SevenNet-0 (machine-learned potential) run on Cu2HgSnS2Te2 in C2, substitutional Zn impurity at the Cu site (ZnCu), 1 of 8 replaced finished: substitution energy = -0.66 eV
r2SCAN-L run on Ti2AlC MAX phase, substitutional Ag impurity at the Al site (AgAl), 1 of 8 replaced (remark: doubtful: it includes the strain energy of another functional's geometry) finished: substitution energy = 1.41 eV
optB88-vdW run on Sn2Mo2S7Te in Cm, substitutional N impurity at the S site (NS) (site 4 of 5), 1 of 28 replaced (remark: doubtful: it includes the strain energy of another functional's geometry) finished: substitution energy = 1.25 eV
PET-OMat-S (machine-learned potential) run on Zr3IrN in Cmcm, Sn substituting for Zr (15-fold site), 1 in 18 finished: substitution energy = 1.79 eV
GGA-PBEsol run on AgCu7 in Fmmm, substitutional Au impurity at the Cu site (AuCu) (site 2 of 3), 1 of 28 replaced finished: substitution energy = -0.16 eV
GGA-PBEsol run on Ti2C (dititanium carbide) in I41/amd, substitutional Ru impurity at the Ti site (RuTi), 1 of 16 replaced finished: substitution energy = 1.37 eV
TM run on In4NP3 in Amm2, substitutional Ru impurity at the In site (RuIn) (next to 4 P), 1 of 16 replaced (remark: doubtful: it includes the strain energy of another functional's geometry) finished: substitution energy = 0.53 eV
PET-OMat-S (machine-learned potential) run on MgCd7Se3Te5 in Cm, Sb substituting for Se (site 1 of 2), 1 in 6 finished: substitution energy = 1.83 eV
r²SCAN run on cadmium germanium diphosphide chalcopyrite, substitutional As impurity at the Ge site (AsGe), 1 of 8 replaced finished: substitution energy = 1.51 eV
GGA-PBEsol run on Ba2SrGa in P4/mmm, substitutional La impurity at the Ba site (LaBa), 1 of 16 replaced finished: substitution energy = 0.14 eV
r2SCAN+SOC run on Ti2Ga in I4/mmm, Zr substituting for Ti, 1 in 18 (remark: doubtful: it includes the strain energy of another functional's geometry) finished: substitution energy = 0.30 eV
r2SCAN+rVV10 run on MnCo2CuN in P2/m, substitutional Cr impurity at the Cu site (CrCu), 1 of 6 replaced (remark: doubtful: it includes the strain energy of another functional's geometry) finished: substitution energy = 1.11 eV
HSE06 run on GaAl3P4 in Pmm2, substitutional Sn impurity at the Al site (SnAl) (site 1 of 2), 1 of 12 replaced (remark: doubtful: it includes the strain energy of another functional's geometry) finished: substitution energy = 2.57 eV
LDA run on CaSc2In3 in P4/mmm, substitutional La impurity at the Ca site (LaCa), 1 of 4 replaced (remark: doubtful: it includes the strain energy of another functional's geometry) finished: substitution energy = -0.02 eV
PET-MAD-S 1.6 (machine-learned potential) run on LaPd9In2 in P4/mmm, substitutional Ga impurity at the In site (GaIn), 1 of 4 replaced finished: substitution energy = 0.14 eV
HSE06 run on CdHgTe2 in I-42d, substitutional Au impurity at the Cd site (AuCd), 1 of 8 replaced (remark: doubtful: it includes the strain energy of another functional's geometry) finished: substitution energy = 1.67 eV